Pt₃S₄SeTe (space group R3, No. 146), two-dimensional (2D) nanosheet, number of layers: 2 by HSE06+D3 -> calculated band-gap energy 1.15 eV
ZnBi₂O₆ (zinc bismuth oxide) (space group P3̄1m, No. 162) by sX-LDA -> calculated band-gap energy 1.41 eV; vs experiment: ZnBi2O6 (P42/mnm): optical gap 1.53 eV (diffuse reflectance)
HfTi₂Sb (hafnium titanium antimonide) (space group Cmcm, No. 63) by LDA -> calculated band-gap energy 0.00 eV
CuC₄N₂H₄Cl₂ (space group C2/m, No. 12) by r²SCAN+D3(BJ)-ATM -> calculated band-gap energy 1.11 eV
Al₄Si (aluminum silicide) (space group I4/m, No. 87) by r2SCAN -> calculated band-gap energy 0.00 eV
SrAuP (strontium gold phosphide), thin film exposing the (100) face, thickness: approx. 8 Å, indexing: ordered cell, substitution: Hg for outermost Au by HSE06 -> calculated band-gap energy 0.00 eV
PdAu12In6 (space group R-3), (0001) surface, 8.0 Å film by v2-sregTM -> calculated band-gap energy 0.00 eV
SbTeTi(0 0 1) slab (space group Immm, No. 71), 12.9 Å thick film by HSE06 -> calculated band-gap energy 0.00 eV